First-principles data

transition-state theory on r²SCAN+rVV10 predicts that a single Bi adatom at an A step (with a square microfacet) of Al(111) (remark: this method missed its lab check on barriers) has a hopping rate per path along the step edge, at its foot, at 25 °C of 1.2e+06 s⁻¹, a hopping rate per path along the step edge, at its foot, at 100 °C of 2e+07 s⁻¹, a hopping rate per path along the step edge, at its foot, at 250 °C of 4.9e+08 s⁻¹ and a hopping rate per path along the step edge, at its foot, at 400 °C of 2.9e+09 s⁻¹.